{"compound": "NbIr(100) on a ZnSnP2(110) substrate", "method": "r²SCAN+rVV10 with HSE06 band edges", "remark": "this method failed a lab check: a barrier's change between two metals on one substrate", "electron barrier [eV]": 0.942, "hole barrier [eV]": 0.775}
{"compound": "BaMg2As2(10-11)/BaH2(011) junction", "method": "r²SCAN+rVV10 with HSE06 band edges", "valence offset (film less substrate) [eV]": 1.90, "conduction offset (film less substrate) [eV]": -0.409}